Computed values

We ran r2SCAN with HSE06 band edges on vanadium replacing W in triclinic La$_{2}$W$_{2}$O$_{9}$ (2i, frac. coords. 0.34 0.35 0.8, growth conditions minimizing the defect's E$_{form}$) and found that its E$_{form}$ at the VBM (q = +1) is 0.18 eV.
When Ba on the Ca site in Ba$_{2}$CaPd$_{3}$O$_{6}$ (space group No. 69) (growth conditions giving the lowest defect formation energy) is calculated with r2SCAN with HSE06 band edges (remark: further charges may be stable), the E$_{form}$ at the VBM (q = 0) is 0.61 eV.
We ran r2SCAN with HSE06 band edges on Mn replacing Dy in RbDyO$_{2}$ (space group No. 166) (growth conditions giving the lowest defect formation energy) and found that its E$_{form}$ at the VBM (q = +2) is -1.30 eV, its E$_{form}$ at the VBM (q = +1) is -0.89 eV and its E$_{form}$ at the VBM (q = 0) is 1.42 eV.
We ran r2SCAN with HSE06 band edges on Gd replacing Ca in CaCu$_{2}$O$_{4}$ (space group No. 88) (atomic chemical potentials pinned by the products of host decomposition) (remark: further charges may be stable) and found that its E$_{form}$ at the VBM (q = +1) is -1.87 eV.
When Si replacing vanadium in CuMgVO$_{4}$ (space group No. 63) (growth conditions giving the lowest defect formation energy) is calculated with r2SCAN with HSE06 band edges, the E$_{form}$ at the VBM (q = -1) is 1.82 eV.
When Mo on W's site in triclinic WO3 (space group P-1) (site 2i at 0.26 0.03 0.78, in the growth that favours it most) is calculated with r2SCAN with HSE06 band edges, the E$_{form}$ at the VBM (q = 0) is 0.06 eV and the E$_{form}$ at the VBM (q = -1) is 3.27 eV.
We ran r2SCAN with HSE06 band edges on Al replacing Ti in Ti$_{3}$Sn$_{7}$O$_{20}$ (space group No. 65) (2a site (0, 0, 0), most favorable growth conditions for the defect) (remark: further charges may be stable) and found that its E$_{form}$ at the VBM (q = 0) is 1.61 eV.
We ran r2SCAN with HSE06 band edges on Nb replacing Mo in Bi$_{10}$Mo$_{3}$O$_{24}$ (space group No. 5) (Wyckoff position 4c at (0.13, 0.96, 0.93), growth conditions giving the defect its lowest formation energy) and found that its E$_{form}$ at the VBM (q = 0) is 1.51 eV and its E$_{form}$ at the VBM (q = -1) is 2.15 eV.
We ran r2SCAN+rVV10 with HSE06 band edges on Ho replacing Bi in Bi$_{2}$S$_{6}$O$_{21}$ (space group No. 2) (2i, frac. coords. 0.34 0.41 0.72, growth conditions minimizing the defect's E$_{form}$) (remark: Its formation energy is below zero at every Fermi level, so either the crystal takes up this defect in bulk, or a competing phase that would limit it isn't listed) and found that its E$_{form}$ at the VBM (q = 0) is -0.76 eV.
We ran r2SCAN with HSE06 band edges on La replacing Ba in Ba$_{3}$P$_{6}$O$_{6}$N$_{8}$ (space group No. 147) (Wyckoff 1a, (x, y, z) = (0, 0, 0), μ$_{i}$ fixed by the compound's decomposition products) (remark: further charges may be stable) and found that its E$_{form}$ at the VBM (q = +1) is -1.54 eV.
We ran r2SCAN with HSE06 band edges on La replacing Ba in Ba$_{2}$GaNbO$_{6}$ (space group No. 225) (growth conditions giving the lowest defect formation energy) (remark: further charges may be stable) and found that its E$_{form}$ at the VBM (q = +1) is -3.11 eV and its E$_{form}$ at the VBM (q = 0) is 1.07 eV.
When an O interstitial in Rb$_{4}$ThMo$_{4}$O$_{16}$ (space group No. 15) (growth conditions giving the lowest defect formation energy) is calculated with r2SCAN with HSE06 band edges, the E$_{form}$ at the VBM (q = +2) is 0.34 eV and the E$_{form}$ at the VBM (q = +1) is 0.48 eV.
When Sc replacing Hf in OII-hafnia (growth conditions giving the lowest defect formation energy) is calculated with r2SCAN with HSE06 band edges, the E$_{form}$ at the VBM (q = -1) is 2.73 eV.
When Cr on Mn's site in AgMnO4 (space group P21/c) (in equilibrium with the phases into which the crystal would decompose) is calculated with r2SCAN with HSE06 band edges, the E$_{form}$ at the VBM (q = 0) is 0.88 eV and the E$_{form}$ at the VBM (q = -1) is 1.08 eV.
When Nb on Zr's site in monoclinic ZrO2 (space group P21/c) (in the growth that favours it most) is calculated with r2SCAN with HSE06 band edges, the E$_{form}$ at the VBM (q = +1) is -3.47 eV, the E$_{form}$ at the VBM (q = 0) is 0.45 eV and the E$_{form}$ at the VBM (q = -1) is 4.86 eV.
We ran r2SCAN with HSE06 band edges on La on Nb's site in Ba2LaNbO6 (space group C2/m) (in the growth that favours it most) (remark: further charges may be stable) and found that its E$_{form}$ at the VBM (q = -1) is 4.29 eV and its E$_{form}$ at the VBM (q = -2) is 5.55 eV.